DFT results

| Compound | Case | Theory | Remark | Result |
|---|---|---|---|---|
| O vacancy with added N near the amorphous SiO₂/amorphous InGaZnO₄ interface (model 2) | 0.5 Å into the a-InGaZnO₄ from interface 1 | HSE06 | one site in one model | net magnetic moment (spin only) in charge state +4 1 μ_B; closest-neighbor bond length of the N atom, to O, charge state +4 1.286 Å; IAO-based partial atomic charge on N at total charge +4 0.11 e; Hirshfeld spin on the main spin-bearing atom, N, q = +4 0.48 μ_B |
| Si substituting for C near the SiO₂/4H-SiC interfaces on the (0001) and (000-1) faces, model 3 | in 4H-SiC at a depth of 3.8 Å from its Si-face (0001) interface with SiO₂ (no. 1), 4 Si in the site's first shell | HSE06 | one site in one model | net magnetic moment (spin only) in charge state +2 0.00 μ_B; d(Si–Si), shortest bond of the Si atom, q = +2 2.171 Å; IAO-based partial atomic charge on Si at total charge +2 0.04 e |